DFT results

Q: What does r2SCAN meta-GGA give for RbGdHgSe₃ in Cmcm?
A: The density is 6.14 g/cm³, the energy above competing phases is 3 meV/atom and the cohesive energy is 3.55 eV/atom.

Task: estimate the r2SCAN meta-GGA result for MgPtO₃ in R3̄.
Answer: density 8.25 g/cm³, energy above competing phases 18 meV/atom and cohesive energy 4.76 eV/atom